First-principles data

| crystal | space group | method | shear modulus [GPa] | Young's modulus [GPa] | Poisson ratio | density [g/cm³] | hydrostatic bulk modulus [GPa] | universal anisotropy index |
|---|---|---|---|---|---|---|---|---|
| C26H22Bi2Br6S4 | P-1 | r2SCAN+rVV10 | 6.5 | 16.6 | 0.27 | 2.78 | 10.5 | 4.5 |